Calculations on the Be-S pair (BeAl–SN) in wurtzite AlN (charge +1, spin 1/2, about Cs symmetry, nucleus: N with 3 Al at 1.90 Å, with the most spin) with r2SCAN on HSE06 geometries yield a quadrupole coupling eQVzz/h of ¹⁴N of 5.34 MHz and a net spin on the atom (in its Voronoi cell) of 0.711 electrons.
Calculations on the S-vacancy pair (SN–VN) in cubic BN (F$\bar{4}$3m) (charge +1, spin 1/2, about Cs symmetry, nucleus: N with 4 B at 1.55 to 1.58 Å, 3.14 Å from the atom with the most spin, mean of 2 alike) with DD-PBE0 on HSE06 geometries (remark: a lower, rearranged state exists; the sign means little, as η is near 1) yield a quadrupole coupling eQVzz/h of ¹⁴N of 0.65 MHz.
With r2SCAN on HSE06 geometries, we obtain for interstitial Mo in wurtzite GaN (P63mc) (charge +1, spin 1/2, about C3v symmetry, nucleus: N with 4 Ga at 1.93 to 2.07 Å and 1 Mo at 2.36 Å, 2.36 Å from the atom with the most spin, mean of 3 alike) a quadrupole coupling eQVzz/h of ¹⁴N of 0.51 MHz and a net spin on the atom (in its Voronoi cell) of 0.006 electrons.
With r2SCAN on HSE06 geometries, we obtain for the C-N pair (CN–NO) in sinoite (Si$_{2}$N$_{2}$O) (charge -1, spin 1/2, about C1 symmetry, nucleus: N with 2 Si at 1.62 Å, part of the defect, 2.76 Å from the atom with the most spin) a quadrupole coupling eQVzz/h of ¹⁴N of 0.84 MHz and a net spin on the atom (in its Voronoi cell) of 0.106 electrons.
Calculations on a Tc atom occupying a Si lattice site (TcSi) in beta-Si$_{3}$N$_{4}$ (P6$_{3}$/m) (charge +1, spin 1, about Cs symmetry, nucleus: N with 2 Si at 1.76 Å and 1 Tc at 1.92 Å, 1.92 Å from the atom with the most spin) with r2SCAN on HSE06 geometries yield a quadrupole coupling eQVzz/h of ¹⁴N of -1.48 MHz and a net spin on the atom (in its Voronoi cell) of 0.147 electrons.